First-principles data

formula, space group, system, theory, remark, result
amorphous In-Ga-Zn-O (In:Ga:Zn = 1:1:2), -, nearest metal to an H on metal at an O vacancy holding two H (charge +2), LAK ΔSCF on r²SCAN geometries, "not checked against measurements; a learned potential made the glass; without the cell's charged background, about 0.2 eV higher per unit of positive charge; some sites include a lasting rearrangement of the glass", "Zn 2p BE shift vs. the defect-free film's Zn mean (average of 6 Zn sites) 0.37 eV; Zn 2p CLS (min. of 6 Zn sites, site BE minus average Zn BE in the defect-free film) -0.04 eV; shift in Zn 2p core-electron binding energy (ΔCEBE) from the Zn average of the film without defects, maximum of 6 zinc sites 0.57 eV"
amorphous In-Ga-Zn oxide (In:Ga:Zn = 3:2:1), -, "O atom (neighbours Ga at 1.88 Å (which has 3 O), Zn at 1.93 Å (4 O), Zn at 1.95 Å (4 O), In at 2.29 Å (6 O); 2.81 Å from the defect) at an O vacancy holding two H (charge 0; as two H on metals; the missing O was bonded to 1 In and 2 Ga; nearest metals Ga at 2.1 Å, In at 2.1 Å, Ga at 2.4 Å, Ga at 3.2 Å and In at 3.7 Å)", r²SCAN, such values missed their lab check; a learned potential made the glass, nuclear quadrupole coupling constant C_Q of ¹⁷O -1.18 MHz; quadrupolar asymmetry parameter ηQ 0.35
MgO (magnesia), -, "sodium–sodium complex (Na_Mg–Na_Mg), charge -1, spin 1/2, about C2v symmetry, nucleus: O with 4 Mg at 2.05 to 2.19 Å and 2 Na at 2.30 Å, with the most spin", HSE, "HSE06, which gave the structure, may spread the hole too far", ¹⁷O HFC principal value Aii (lowest in magnitude) 68.5 MHz; ¹⁷O principal hyperfine coupling constant (middle by magnitude) 68.8 MHz; largest-magnitude principal value of the ¹⁷O hyperfine tensor -240 MHz; core-polarization contribution to the ¹⁷O isotropic hyperfine coupling constant 86.7 MHz
"O-covered Ir(111) (0.25 ML, fcc sites, 2×2)", -, "C atom (bonded to 3 H and N; one of 8 alike) of intact adsorbed Zr(NMe2)4, coverage = 0.98/nm2", r²SCAN ΔSCF on r²SCAN+rVV10 geometries, not checked against measurements, "core-level C 1s binding-energy shift (relative to C bonded to 3 H and N in gaseous Zr(NMe2)4, a mean over 8 such atoms, after adding the adsorbate-free surface's work function) -0.81 eV; initial-state part of the C 1s shift (relative to C bonded to 3 H and N in gaseous Zr(NMe2)4, a mean over 8 such atoms, after adding the adsorbate-free surface's work function) 1.29 eV; final-state (screening) part of the C 1s shift (relative to C bonded to 3 H and N in gaseous Zr(NMe2)4, a mean over 8 such atoms, after adding the adsorbate-free surface's work function) -2.10 eV"
"amorphous silicon nitride with excess silicon and 13 at.% incorporated H (SiN:H, simulated as Si₅₂N₅₆H₁₆)", -, "one Ar atom, at one cell's bottleneck, in a ring of 6 Si and 5 N atoms, centred 0.92 Å from the nearest atom of the undisturbed glass, closest contact Ar to N 2.52 Å", PBE0-D3(BJ) on r²SCAN+rVV10 geometries, not checked against measurements; the glass is a bond-switching model; bonds of the glass change, "activation energy for permeation, from the gas phase to the top of the easiest path through the glass 5.53 eV; ETS − E_min for diffusion (TS: highest point of the easiest path through the glass, min: lowest-energy site) 5.42 eV"
zincblende carborundum, -, "phosphorus–vacancy complex (P_Si–V_Si), 3C polytype, charge -1, spin 1, about Cs symmetry, nucleus: Si with 4 C at 1.82 to 1.91 Å, 3.67 Å from the atom with the most spin", DD-PBE0 on HSE06 geometries, -, local spin population from Voronoi analysis 0.004 electrons
one hydrogen atom introduced into the amorphous W₄N structure, -, "for 50% equilibrium filling of the most stable site under ideal H₂ gas, averaged over the simulated samples", RPBE on rescaled r²SCAN geometries, not checked against measurements; a learned potential made the glass, base-10 logarithm of the gas pressure in bar at 25 °C 5.6; base-10 logarithm of the gas pressure in bar at 100 °C 5.8; base-10 logarithm of the gas pressure in bar at 400 °C 6.3
Si vacancy near the interface of a HfO₂/SiO₂ stack on Si(110), -, "4.4 Å into the Si from interface 4, the lower (110) face of Si against SiO2, at a site bonded to 4 Si", TASK, one site in one model; a nearby site is lower; a lower state of another sort isn't counted; a broken-symmetry spin state; the same calculation in HSE06 missed its lab check, effective correlation energy U_eff at charge state +1 0.46 eV; effective correlation energy U_eff at charge state 0 0.65 eV; effective correlation energy U_eff at charge state -1 0.35 eV
diamond-cubic Ge, Fd-3m, "Ir on Ge's site, in its lowest form at each charge", r²SCAN, -, "principal value of the isotropic elastic dipole tensor, P, for q = +1 and EF = E_VBM (positive = expansive) -1.2 eV"
GaN (gallium(III) nitride), -, "substitutional lithium impurity at the gallium site, charge q = 0, 2S = 2", r²SCAN, -, shortest Li–N interatomic distance 1.99 Å; separation of lithium from its 2nd nearest neighbouring nitrogen atom 2.00 Å; 3rd to 4th shortest Li–N interatomic distance 2.13 Å
amorphous InGaZnO4 of low density (5.53 g/cm³), -, "Ga atom (bonded to 4 O; 3.92 Å from the defect) at two interstitial H from a split H2 (charge 0; as one H on metal and a hydroxyl; the metals nearest to either H are Zn at 1.7 Å, Zn at 1.7 Å, Zn at 2.3 Å, Ga at 2.4 Å and Ga at 2.6 Å)", LAK on r²SCAN geometries, such values missed their lab check; a learned potential made the glass, quadrupole interaction constant C_Q of the ⁷¹Ga nucleus -14.4 MHz
bare Ta(110), -, "Si atom (bonded to 2 N and 2 C) of intact adsorbed SiMe2(NMe2)2, coverage 0.81 per nm²", PBEsol ΔSCF on r²SCAN+rVV10 geometries, "not checked against measurements; at best metastable, as a reacted form is lower", "core-level Si 2p3/2 binding-energy shift (relative to Si bonded to 2 N and 2 C in gaseous SiMe2(NMe2)2, after adding the adsorbate-free surface's work function) 0.98 eV"
beta-trisilicon tetranitride, -, "aluminum–magnesium complex (Al_Si–Mg_Si), charge 0, spin 1/2, about C1 symmetry, nucleus: N with 2 Si at 1.65 to 1.66 Å and 1 Mg at 1.91 Å, 3.11 Å from the atom with the most spin", HSE, -, p contribution to the site's PAW-sphere spin magnetisation 0.026 electrons
amorphous In-Ga oxide (In:Ga = 1:1), -, "11 O atoms (those within 4 Å of the defect) at an O vacancy (charge +2; the missing O was bonded to 2 In and 1 Ga; nearest metals In at 1.9 Å, In at 2.3 Å, Ga at 2.6 Å, Ga at 3.1 Å and In at 3.2 Å)", r²SCAN, "not checked against measurements; a learned potential made the glass; without the cell's charged background, about 0.2 eV higher per unit of positive charge", site-averaged initial-state O 1s CLBE shift relative to the same sites without the defect 0.14 eV
reaction AlI* → Al* + I* on Al-terminated Al3Ta(110) precovered with 17.2 Al per nm², -, slab area 1.4 × 10⁻¹⁴ cm² per cell, harmonic transition-state theory on optB88-vdW//rev-vdW-DF2, the same calculation in rev-vdW-DF2 missed its lab check on clean surfaces' barriers; the surface itself rearranges, "log10 of the forward rate constant in s⁻¹ at 200 °C 9.3; log10 of the forward rate constant in s⁻¹ at 300 °C 9.9; log10 of the forward rate constant in s⁻¹ at 400 °C 10.3; log10(k_rev/s⁻¹) at 300 °C, per site at unit coverages 10.6; base-10 logarithm of the reactive sticking coefficient at 300 °C 0.0"
(101̄0) facet of LaCl₃, -, "reaction La* + 3 Cl* + 2 H2O(g) → La vacancy + LaCl(OH)2(g) + 2 HCl(g) at a top La atom (originally bonded to 8 Cl), periodic surface cell, 1.96 nm² in area", ωB97M-V//r²SCAN+rVV10, r2SCAN+rVV10 missed its lab check on which materials etch, ΔE_rxn per atom removed (overall reaction) 6.57 eV
a parallel bilayer of GaS in AbbA BccB stacking, -, "under a vertical pressure of 2 GPa, sites lettered from the bottom, anions in capitals", HSE06 on r²SCAN+rVV10 geometries, not checked against measurements, average electrostatic potential at the top-layer atoms relative to the bottom-layer atoms -15.0 mV
C (carbon), "Fd3̄m, no. 227", "sulfur–hydrogen complex (S_C–Hᵢ), net magnetization 0 μB (q = +1), 1 μB (q = 0)", HISS, this method missed its lab check, donor level (1+/0) above Ev 4.53 eV; donor level (1+/0) below Ec 1.49 eV
surface-fluorinated monoclinic ZrO₂(1̄11) (F coverage: 18.0 atoms/nm²), -, "reaction Zr(dmae)2* + F* + Hdmae(g) → Zr(dmae)3* + HF(g) (dmae = 2-dimethylaminoethoxide) at a top Zr atom (originally bonded to 6 F; already out on the surface, 6.4 Å from its lattice site), rebuilt surface structure, A_cell = 1.33 nm²", RPBE//r²SCAN+rVV10, "not checked against measurements; crowded by its periodic images; includes a rearrangement of the surface; the surface has many rebuilt forms, and lower ones may exist; the surface is metastable, as it has a lower form", reaction energy ΔE for taking up the ligand 1.05 eV
boundary diffusion of P in hcp Ru along the (101̄3)[12̄10] symmetric tilt boundary, -, -, RPBE, the same calculation in r2SCAN missed its lab check, E_seg relative to the most stable bulk Ru site (negative = bound) -1.03 eV
H at an interstitial site in amorphous In-W oxide (In:W = 14:1 at. ratio), -, realization no. 2 of the 156-atom cell, HISS + transition-state theory with r²SCAN prefactors, "a learned potential made the glass; the activation energy is too high, to judge by measurements on In-Ga-Zn oxides", "activation energy of the defect's diffusivity at charge +1, 100 to 400 °C 1.10 eV; lg(D0 / cm² s⁻¹), charge state +1, Arrhenius fit over 100–400 °C -0.9"
amorphous solid Mo₄₅Si₃₀C₂₅, -, melted and then quenched, GGA-PBEsol, some light atoms bonded to each other; a learned potential made the glass, closest C···C contact 1.40 Å; shortest C–Si distance 1.85 Å; shortest C–Mo distance 1.98 Å; closest Si···Si contact 2.30 Å; shortest Si–Mo distance 2.37 Å; closest Mo···Mo contact 2.49 Å
gaseous Hf(OMe)3(OSiMe3), -, name: trimethoxo(trimethylsiloxo)hafnium, binary-encounter-Bethe (BEB) theory on G0W0 levels//ωB97X-D3(BJ), not checked against measurements, "electron-impact ionization rate constant (Maxwellian EEDF, Te = 2 eV) 6.9e-16 m³/s; electron-impact ionization rate constant (Maxwellian EEDF, Te = 3 eV) 6.1e-15 m³/s; electron-impact ionization rate constant (Maxwellian EEDF, Te = 5 eV) 4.2e-14 m³/s; electron-impact ionization rate constant (Maxwellian EEDF, Te = 10 eV) 2.3e-13 m³/s"
FePt (iron platinum), "P4/mmm, no. 123", "(001) face, L1₀ ordered, 18.6 Å slab, 1×1 in-plane cell, relaxed, split between planes 1.86 Å apart, Fe outermost on one side and Pt on the other, Pt atom lying 1.81 Å below the top Fe-side atom", GGA-PBEsol, -, outward relaxation relative to the bulk-terminated position 0.01 Å; in-plane displacement from the bulk position 0.00 Å; net Bader charge -0.65 e; minimum Pt-Fe distance 2.623 Å; site-resolved magnetic moment 0.34 μ_B
the reaction MoOCl4* → MoOCl3* + Cl* on Mo(110) precovered with 10.7 O per nm², -, 1.12 nm² cell, rev-vdW-DF2, "this method puts whole depositions too far uphill; the layer rearranges into a higher form than its reference, and a lower one may exist; a pose with a barely broken bond is lower; an adsorbed state may be short-lived; it may split as it lands; a ligand has nearly left the adsorbed molecule; the layer has a lower arrangement that the search missed", energy of reaction with all species adsorbed separately -1.54 eV
clean Si(001)-2×1, -, "reaction GeH3CH3(g) → GeH2CH3* + H* (dissociative adsorption) at facing atoms of two dimer rows (bare Si and bare Si), 2.36 nm² cell", r²SCAN+rVV10, not checked against measurements, "adsorption energy before reaction, E(adsorbed) − E(separated) -0.67 eV"
"vacancy-compensated La-doped Pca2₁ HfO₂ (La on 6.25% of cation sites, vacancies on 1.56% of O sites) with the dopants filling adjacent cation planes normal to b in turn", -, "no applied stress or strain, modeled with a Hf₃₀La₂O₆₃ cell", HSE, not checked against measurements, VRH bulk modulus 195 GPa; arithmetic mean of the Voigt and Reuss shear moduli 104 GPa
"In_Cd-doped wurtzite CdS (P63mc, 2.78% of Cd sites, 5.5×10²⁰ cm⁻³)", -, "periodically repeated neutral impurity, at the pure host's r2SCAN+rVV10 lattice constants, SOC not included", r²SCAN, not checked against measurements, EF − E_CBM 0.909 eV
reaction WCl6(g) + (CH3)3CNH2(g) → W(s) + CH3CCH(g) + HCN(g) + 6 HCl(g), -, -, optB88-vdW//rev-vdW-DF2, "this method missed its lab check, putting depositions too far uphill", "ΔE_elec of reaction 6.95 eV; ΔrG at 200 °C, pi = 1 bar for every gas 1.89 eV; ΔrG at 300 °C, pi = 1 bar for every gas 1.00 eV; ΔrG at 400 °C, pi = 1 bar for every gas 0.11 eV"
substitutional Zn on the Ti site in amorphous Ti₄₂C₁₇N₄₁, -, averaged over sites, r²SCAN, not checked against measurements; a learned potential made the glass; some hops differ from the host atom's; sites were chosen for an easy hop of the host's atom, "defect-pair binding energy with a neighbouring V_Ti (positive: attractive, negative: repulsive) 0.19 eV"
a-InZnO (In:Zn = 2:1), -, "O atom (neighbours Zn at 1.92 Å (which has 4 O), Zn at 2.02 Å (5 O), In at 2.15 Å (5 O), In at 2.23 Å (6 O)), sample 7, generated by quenching, no defect introduced, smeared by 1 eV, energy axis anchored to the peak position measured for ZnO", r²SCAN with half a core hole, such values missed their lab check; a learned potential made the glass, "leading-edge position of the O K-edge XAS at σ_abs = 0.25 Mb 531.69 eV; intensity-weighted mean energy of the O K-edge absorption (528–548 eV) 538.66 eV; energy position of peak 1 of 6 in the O K-edge X-ray absorption near-edge structure 533.2 eV; O K-edge absorption peak energy (2nd of 6 peaks) 534.9 eV; O K-edge absorption peak energy (3rd of 6 peaks) 537.3 eV; X-ray absorption peak energy Ep (O K edge, 4th of 6 peaks) 538.6 eV"
monoclinic zirconium oxide, "P2₁/c, no. 14", "titanium–vacancy complex (Ti_Zr–V_O), charge +1, spin 1/2, on the O site with 3 Zr at a mean 2.09 Å, about C1 symmetry, nucleus: Zr with 6 O at 2.00 to 2.25 Å, 3.59 Å from the atom with the most spin", HSE, hardly checked against measurements for such a metal; the isotropic part is numerically unsure by about 3 MHz; the isotropic part lacks core polarization, ⁹¹Zr hyperfine interaction tensor eigenvalue closest to zero 3.45 MHz; ⁹¹Zr hyperfine interaction tensor eigenvalue of second-largest magnitude 5.76 MHz; ⁹¹Zr principal hyperfine coupling constant of largest magnitude 6.54 MHz